ωB97X-D3(BJ) run on gaseous Ru(NHSi(NH2)3)Cp(CO)2 finished: magnitude of the dipole moment = 2.96 D
ωB97X-D3(BJ) run on gaseous Ni(SiH3)2(PF3)3 finished: magnitude of the dipole moment = 0.00 D
scalar-relativistic r2SCAN run on He + Zr system (two neutral atoms in free space), lowest electronic state found, positive when Zr carries the partial positive charge finished: dipole moment at a separation of 2.2 Å = -0.72 D, dipole moment at a separation of 2.4 Å = -0.66 D
rev-vdW-DF2 run on gaseous Zr2(C8H14NO2)2(OiPr)6 (C8H14NO2 has SMILES COCCN=C(C)C=C(C)[O-]), from the crystal with space group P-1, 1 formula unit per primitive cell finished: dipole moment magnitude = 0.00 D, average Zr-O bond distance = 2.091 angstrom, average Zr-N bond distance = 2.355 angstrom, mean bridged Zr-Zr distance = 3.575 Å